Calculated properties

α-quartz silicon(IV) oxide, B$_\text{Si}$–Zr$_\text{Si}$ center, in its lowest form at each charge by HSE06 (remark: the supercell may bias an open shell's anisotropy; not checked against measurements) -> slope of the formation energy with tensile biaxial strain in the (001) plane (charge 0) -18 meV/%, slope of the formation energy with tensile strain under uniaxial stress along [100] (charge 0, minimum over orientations) -43 meV/%, slope of the formation energy with tensile strain under uniaxial stress along [100] (charge 0, maximum over orientations) 48 meV/%